r2SCAN+rVV10 predicts that a ZnF2(100)/ZrSiO4(110) stack, coincidence cell 2 has an interface separation energy of 1.94 J m-2, a minimum atom–atom distance between film and substrate of 1.96 Å and an interfacial dipole of 0.0364 eV.
HSE06+SOC gives the junction between In0.4375Ga0.5625As0.9375Sb0.0625 and Al0.6875Ga0.3125As0.3125Sb0.6875, pseudomorphic on InP(001) a CBO (second layer − the first layer) of 0.968 eV, a VBO (first layer − the second layer) of -0.212 eV, a theoretical bandgap of the first layer of 0.539 eV and a theoretical bandgap of the second layer of 1.29 eV.
r2SCAN+rVV10 gives a SrNbO3(101)/SrO(100) stack a minimum atom–atom distance between film and substrate of 2.26 Å and an interfacial dipole of 1.44 eV.
r2SCAN+rVV10 with HSE06 band edges gives ML MoTe2 on a TaS2 electrode (remark: this method failed a lab check: a barrier's change between two contacts, against spectra) an n-type Schottky barrier height of 1.39 eV and a p-type Schottky barrier height of -0.0183 eV.
r2SCAN+rVV10 with HSE06 band edges predicts that PtSn(10-10) on top of cubic ZnS(100) (remark: this method failed a lab check: a barrier's change between two metals on one substrate) has an n-type Schottky barrier height of 1.68 eV and a p-type Schottky barrier height of 1.73 eV.
LDA gives the (131) face of PaNi2OsBe2 [No. 65] (non-spin-polarized) a surface energy σ of 2.5 J m-2.
r2SCAN+rVV10 gives 2L-SiP2S6 a normal traction–separation stiffness of 58.3 GPa/nm, an interlayer shear force constant per unit area of 12.2 GPa/nm and a spacing between the closest atomic planes of the two layers of 3.25 Å.
r2SCAN+rVV10 with HSE06 band edges gives In(101) on top of K2Te(110), coincidence cell 2 (remark: this method failed a lab check: a barrier's change between two metals on one substrate) an n-type Schottky barrier height of 0.954 eV and a p-type Schottky barrier height of 1.83 eV.
r2SCAN+rVV10 with HSE06 band edges gives NiSi2(110) on top of InPS4(100) (remark: this method failed a lab check: a barrier's change between two metals on one substrate) an n-type Schottky barrier height of 1.28 eV and a p-type Schottky barrier height of 2.18 eV.
r2SCAN+rVV10 gives a ZrRu(100)/BaS(100) stack (remark: this method failed a lab check: work of separation) an interface separation energy of 1.52 J m-2.
r2SCAN+rVV10 gives a PtIn2(111)/cubic ZnS(111)A stack, coincidence cell 3 (remark: this method failed a lab check: work of separation) an interface separation energy of 0.788 J m-2.
r2SCAN+rVV10 predicts that ML PtTe2 on an IrTe2 electrode has a rigid work of separation of 0.549 J m-2, a height of the monolayer above the substrate surface of 2.96 Å, a WF of the contact of 5.11 eV and a shift of the vacuum level caused by the 2D overlayer of -0.526 eV.
r2SCAN+rVV10 gives a ScRh3(111)/AlN(11-20) stack (remark: this method failed a lab check: work of separation) an interface separation energy of 2.56 J m-2.
r2SCAN+rVV10 with HSE06 band edges predicts that the SiO2(100) (P41212)/cubic C(110) interface, coincidence cell 3 has a VBO (film − the substrate) of -2.04 eV and a CBO (film − the substrate) of 0.215 eV.
r2SCAN+rVV10 with HSE06 band edges predicts that the ZnO(10-10)/Ca2GeO4(100) interface has a VBO (film − the substrate) of 0.842 eV and a CBO (film − the substrate) of -2.09 eV.
r2SCAN predicts that Nb6Ga3N2 [No. 193] has a formation energy of -0.7 eV/atom.